DFT-PBEsol predicts that polar orthorhombic Hf0.5Zr0.5O2 with Ge substituting for 6.25% of the cations (clamped to the polar phase's (001) plane at -1% biaxial strain, in its own lowest orientation, one quasi-random Hf15Zr15Ge2O64 cell) (remark: not checked against measurements) has a ΔE vs. polar Pca21 film of 0.0 meV per formula unit.

DFT-PBEsol gives the noncentrosymmetric orthorhombic Pca2₁ polymorph of HfO2 (clamped to the polar phase's (001) plane at -1% biaxial strain, in its own lowest orientation) (remark: not checked against measurements) a ΔE vs. polar Pca21 film of 0.0 meV per formula unit.

DFT (r2SCAN) gives polar orthorhombic Hf0.5Zr0.5O2 with Ti substituting for 6.25% of the cations (clamped to the polar phase's (001) plane at -3% biaxial strain, in its own lowest orientation, one quasi-random Hf15Zr15Ti2O64 cell) (remark: not checked against measurements) a ΔE vs. polar Pca21 film of -56.5 meV per formula unit.

DFT-PBEsol gives tetragonal P42/nmc Hf0.5Zr0.5O2 with La substituting 6.25% of the cation sites and charge-compensating vacancies on 1.56% of the O sites (clamped to the polar phase's (111) plane at -1% biaxial strain, in its own lowest orientation, one quasi-random Hf15Zr15La2O63 cell) (remark: the same calculation in r2SCAN+rVV10 missed its lab check; the tetragonal cell is distorted, and is tetragonal only on average) a ΔE vs. polar Pca21 film of 7.3 meV per formula unit.